DFT results

With r²SCAN+rVV10, we obtain for Nd2Hf3O8Cl2 in Pbcn a shear modulus G of 44 GPa and a Young's modulus (Y) of 111 GPa.

With DFT-r2SCAN, we obtain for BaMg$_2$P$_2$ in P-3m1, #164 a computed band gap E$_g$ of 1.49 eV.

Calculations on Co2(PO4)(OH) in Pnnm with r²SCAN+U+rVV10 yield a formation energy of -1.79 eV per atom.

Calculations on β-SrCN2 in R-3m with diffusion Monte Carlo on cohesion (with LDA's fixed nodes) yield an E$_{coh}$ (DMC) of 5.63 eV per atom.

With AMSET (on r²SCAN's bands), we obtain for LaSiTe$_3$ in R-3, #148 (light: lamp, lifetime: 1, gap: HSE06, bands: semilocal) an electron mobility (μ$_e$) of the cell's absorber of 25.3 cm²/Vs and a μ$_h$ in the photovoltaic cell of 4.0 cm²/Vs.

With DFT-r2SCAN, we obtain for CsCuO in I4/mmm, #139 a formation energy of -1.07 eV per atom.

With DFT (LDA), we obtain for Ti$_6$Ge$_5$ in Ibam, #72 a magnetic moment per atom of 0.00 μ_B/atom.

With DFT-r2SCAN, we obtain for NiAs-type RhBi in P6$_3$/mmc, #194 a shear modulus G of 46 GPa and a Young's modulus (Y) of 124 GPa.

Calculations on CuAlTeSe in Cc with r²SCAN+rVV10 yield a formation energy of -0.55 eV per atom.

Calculations on Mn2ZnN in Cmcm (u: 6.8, double counting: fixed, bands: pbesol, kelvin: 600) with PBEsol+DMFT at 600 K with U = 6.8 eV and a fixed double counting, paramagnetic yield a DMFT-calculated electronic gap of the paramagnet of 0.0 eV, a largest long-lived local moment along one axis in paramagnetic DMFT of 3.00 μB and a highest DMFT-calculated instantaneous local moment along the quantization axis of 3.33 μB.

Calculations on V$_5$Ge$_3$B in P6$_3$/mcm, #193 with DFT-r2SCAN yield a shear modulus G of 128 GPa and a Young's modulus (Y) of 292 GPa.

Calculations on Ba4FeTaO8 in Cmmm with r²SCAN+U yield a compression modulus of 111 GPa.

Calculations on fcc lanthanum (NM calculation) with DFT-r2SCAN yield a shear modulus G of 10.8 GPa and a Young's modulus (Y) of 28 GPa. In the lab, La (dhcp, P63/mmc) shows a shear modulus of 14.9 GPa and a Young's modulus of 38 GPa.

Calculations on CaRu2Ge2 in I4/mmm with derived from VASP (r²SCAN) and from the RPA on formation and cohesion (on r²SCAN's orbitals) yield a formation energy difference (RPA − DFT) of 0.08 eV per atom.

With DFT-r2SCAN, we obtain for the (111) surface of NiIn5 in Pmma (no spin) a work function φ of 3.98 eV.

Calculations on Ba2NF in R-3m with DFT-HSE06 yield a computed direct gap E$_g$^dir of 1.85 eV.